[LDA] SrZn2AlSi (I4mm), (100) face, slab thickness = 8.5 Å: E_vac − E_F = 3.23 eV
[HSE06] V3Mo8 (C2/m), (100) face, slab thickness = 14.1 Å: mean density of states in a window of roughly ±0.2 eV centred on E_F = 0.554 states/eV per atom
[r²SCAN+SOC] CuInGa3 (P21/m): ΔH_f = 0.02 eV atom⁻¹
[WC] CsPO2H2 (Pnma), (100) face, slab thickness = 12.7 Å: computed energy gap = 4.76 eV
[AM05] Mg2La3Pt2AuIn (Amm2), (010) surface, 6.6 Å film: computed energy gap = 0.00 eV
[PBEsol] Ti3RhPt2, thin (110)-oriented layer, ~8 Å thick ({110} of the parent tetragonal lattice), outermost Pt replaced by Au: computed energy gap = 0.00 eV
[PBEsol] RuRh3 (I4/mmm): ΔH_f = 0.02 eV atom⁻¹
[HSE06] Cu4ZrSnS6 (Cm) (remark: doubtful: it includes the strain energy of another functional's geometry): energy relative to the composition-weighted average of Cu2SnS3 and Cu2ZrS3 in their Imm2 forms = 45.06 meV per atom
[AM05] A15 Mo3Ir, Ga incorporated on the Ir sublattice, sublattice concentration 1/8: mean density of states in a window of roughly ±0.4 eV centred on E_F = 1.002 states/eV per atom
[r²SCAN+D3(BJ)] Ti5Ge3 (P63/mcm), Cu incorporated on the Ti sublattice (15-fold site), sublattice concentration 1/20: energy of substitution = 2.01 eV
[r2SCAN] Cs2Rb2OAt2 (I4/mmm), (100) surface, 14.2 Å film: ionization energy = 2.69 eV
[HSE06] Ag5Cu (P-3m1), Pt incorporated on the Cu sublattice, sublattice concentration 1/4: energy of substitution = -0.48 eV
[HSE06] Cs2MnCl6 (Fm-3m), (110) surface, 14.3 Å film: computed energy gap = 2.19 eV
[vdW-DF-cx] Zr2TiS6 (C2/m), 2D sheet, layer count 2: cleavage energy E_cl = 0.38 J m-2
[BEEF-vdW] Ta3Mo (P4/nmm), (101) face, slab thickness = 9.4 Å: mean density of states in a window of roughly ±0.2 eV centred on E_F = 0.963 states/eV per atom
[r2SCAN] In2CrMnO6 (P1), neutral vacant O site (site 2 of 6), 30-atom host supercell: net spin magnetization integrated over the cell = 21 μB, largest on-site spin moment = 3.905 μB
[PBEsol] CaAuGa (C2/m): mean density of states in a window of roughly ±0.2 eV centred on E_F = 0.502 states/eV per atom, polycrystalline shear modulus in the Voigt-Reuss-Hill approximation = 27.23 GPa, Hill-averaged Young's modulus = 72.36 GPa, Voigt-Reuss-Hill Poisson ratio ν_VRH = 0.329, longitudinal wave velocity of the polycrystalline aggregate = 3.626 km/s, S-wave velocity of the polycrystalline material = 1.832 km/s
[HSE06] Ti2Nb3N5 (C2/m), (010) face, slab thickness = 4.3 Å: computed energy gap = 0.00 eV
[PBEsol] Al2Si2SO5 (Cm): static ε_r = 9.0
[PBEsol] lakargiite (calcium zirconium oxide), Cd incorporated on the Zr sublattice, sublattice concentration 1/8 (remark: doubtful): energy of substitution = 10.61 eV
[HSEsol] Zr2Ta3Ge4 (P21/c), (010) face, slab thickness = 6.9 Å: mean density of states in a window of roughly ±0.2 eV centred on E_F = 0.468 states/eV per atom
[HSE06] Nb2WMo3 (Cmmm), (010) face, slab thickness = 13.5 Å (remark: doubtful: it includes the strain energy of another functional's geometry): surface formation energy = 3.15 J m-2
[LDA] Zr2Ni2Sn (P42/mnm), neutral vacant Sn site, 40-atom host supercell: mean density of states in a window of roughly ±0.4 eV centred on E_F = 0.669 states/eV per atom
[PBEsol] calcium titanium oxide (Imma), P incorporated on the O sublattice (4-fold site), sublattice concentration 1/24: energy of substitution = 7.77 eV